Calculated properties

| crystal | space group | method | result |
|---|---|---|---|
| triclinic C16H20N2O8 | P-1 | r2SCAN+rVV10 | nitrogen electric field gradient (Vzz) -8.49 ×10²¹ V/m²; EFG asymmetry parameter η at the N site 0.47; modulus of the nitrogen nuclear quadrupole coupling e²Qq/h 4.20 MHz; highest N NQR frequency 3.64 MHz |
| orthorhombic B3FrH12Sr | P2_12_12 | DFT (r2SCAN) | effective mass of holes in the c direction 1.9 mₑ; m*h,b 3.7 mₑ; m*h,a 5.9 mₑ |